DFT results

When an O atom (bonded to 3 In; 2.67 Å from the defect) at an O vacancy holding one H (charge -1; as H on metal; the missing O was bonded to 3 In and 1 Ga; nearest metals In at 2.1 Å, In at 2.3 Å, Ga at 2.4 Å, In at 2.6 Å and Ga at 3.7 Å) in am-InGaZnO₄ is calculated with LAK on r²SCAN geometries (remark: such values missed their lab check; a learned potential made the glass; metals trap two of the electrons, and in HSE06 such forms are almost never as stable as charge +1), the ¹⁷O C_Q is 5.63 MHz.
We ran DFT (r2SCAN) on an O atom (bonded to 3 In and 1 Ga; 2.78 Å from the defect) at an O vacancy holding one H (charge -1; as H on metal; the missing O was bonded to 3 In and 1 Ga; nearest metals Ga at 1.6 Å, In at 1.7 Å, In at 2.3 Å, In at 2.5 Å and Ga at 3.7 Å) in non-crystalline In–Ga–Zn oxide with [In]:[Ga]:[Zn] = 3:2:1 (remark: such values missed their lab check; a learned potential made the glass; it may ionize in a larger cell; metals trap two of the electrons, and in HSE06 such forms are almost never as stable as charge +1) and found that its ¹⁷O C_Q is 2.87 MHz and its quadrupolar asymmetry is 0.55.
When an O atom (bonded to 3 Ga; 3.97 Å from the defect) at an O vacancy holding one H (charge +1; as H on metal; the missing O was bonded to 4 Ga; nearest metals Ga at 1.8 Å, Ga at 2.1 Å, Ga at 2.2 Å, Ga at 2.3 Å and Ga at 3.4 Å) in am-Ga₂O₃ is calculated with DFT (r2SCAN) (remark: such values missed their lab check; a learned potential made the glass), the ¹⁷O C_Q is 5.39 MHz and the quadrupolar asymmetry is 0.48.
We ran DFT (r2SCAN) on an O atom (neighbours Ga at 1.88 Å (which has 4 O), In at 2.14 Å (5 O), In at 2.19 Å (6 O), In at 2.28 Å (5 O); 2.76 Å from the defect) at interstitial H (charge -1; as H on metal; nearest metals In at 1.8 Å, In at 2.1 Å, In at 2.9 Å, In at 2.9 Å and In at 3.2 Å) in non-crystalline In–Ga–Zn oxide with [In]:[Ga]:[Zn] = 10:1:1 (remark: such values missed their lab check; a learned potential made the glass; usually not the lowest form at this charge) and found that its ¹⁷O C_Q is 2.59 MHz and its quadrupolar asymmetry is 0.84.
We ran DFT (r2SCAN) on an O atom (of a hydroxyl; neighbours In at 2.14 Å (which has 6 O), In at 2.20 Å (6 O); H at 0.983 Å; 0.98 Å from the defect) at interstitial H (charge -1; as a hydroxyl; nearest metals Zn at 2.5 Å, In at 2.5 Å, In at 2.5 Å, In at 2.7 Å and Zn at 2.9 Å) in non-crystalline In–Ga–Zn oxide with [In]:[Ga]:[Zn] = 4:2:3 (remark: such values missed their lab check; a learned potential made the glass; it may ionize in a larger cell; metals trap two of the electrons, and in HSE06 such forms are almost never as stable as charge +1; the sign means little, as η is near 1) and found that its ¹⁷O C_Q is 6.20 MHz and its quadrupolar asymmetry is 0.78.
We ran DFT (r2SCAN) on an O atom (bonded to 1 In, 2 Ga and 1 Zn; to 2 Ga and 1 Zn without the defect; 3.94 Å from the defect) at interstitial H (charge -1; as a hydroxyl; nearest metals Zn at 2.3 Å, In at 2.5 Å, Zn at 2.5 Å, In at 2.6 Å and Ga at 2.7 Å) in amorphous In-Ga-Zn oxide (In:Ga:Zn = 2:1:2) (remark: such values missed their lab check; a learned potential made the glass; it may ionize in a larger cell; metals trap two of the electrons, and in HSE06 such forms are almost never as stable as charge +1; includes a lasting rearrangement of the glass) and found that its ¹⁷O C_Q is 2.36 MHz and its quadrupolar asymmetry is 0.15.
We ran LAK on r²SCAN geometries on an O atom (bonded to 4 In; 2.47 Å from the defect) at interstitial H (charge -1; as H on metal; nearest metals In at 1.8 Å, In at 2.1 Å, Zn at 2.3 Å, In at 3.2 Å and In at 3.3 Å) in non-crystalline In–Ga–Zn oxide with [In]:[Ga]:[Zn] = 5:1:3 (remark: such values missed their lab check; a learned potential made the glass; usually not the lowest form at this charge; includes a lasting rearrangement of the glass) and found that its ¹⁷O C_Q is 3.42 MHz.
We ran HSE06 on r²SCAN geometries on an O atom (bonded to 3 In at 1.98 to 2.07 Å) in amorphous ternary oxide containing indium and gallium in a mole ratio of 3 to 1 (defect-free, quenched sample 2) (remark: such values missed their lab check; a learned potential made the glass) and found that its ¹⁷O C_Q is 5.83 MHz.
When an O atom (bonded to 1 In and 2 Ga at 1.82 to 2.21 Å) in amorphous In-Ga oxide (In:Ga = 1:1) (defect-free, quenched sample 2) is calculated with DFT (r2SCAN) (remark: such values missed their lab check; a learned potential made the glass), the ¹⁷O C_Q is 4.44 MHz and the quadrupolar asymmetry is 0.69.
When an O atom (bonded to 1 In and 3 Zn at 1.95 to 2.07 Å) in non-crystalline In–Ga–Zn oxide with [In]:[Ga]:[Zn] = 1:3:6 (defect-free, quenched sample 1) is calculated with HSE06 on r²SCAN geometries (remark: such values missed their lab check; a learned potential made the glass), the ¹⁷O C_Q is -3.78 MHz.
We ran LAK on r²SCAN geometries on an O atom (bonded to 2 In and 1 Zn at 1.95 to 2.09 Å) in non-crystalline In–Ga–Zn oxide with [In]:[Ga]:[Zn] = 5:1:6 (defect-free, quenched sample 4) (remark: such values missed their lab check; a learned potential made the glass) and found that its ¹⁷O C_Q is 4.09 MHz.
We ran LAK on r²SCAN geometries on an O atom (bonded to 3 Ga at 1.87 to 2.03 Å) in non-crystalline In–Ga–Zn oxide with [In]:[Ga]:[Zn] = 1:4:1 (defect-free, quenched sample 2) (remark: such values missed their lab check; a learned potential made the glass; the sign means little, as η is near 1) and found that its ¹⁷O C_Q is -3.92 MHz.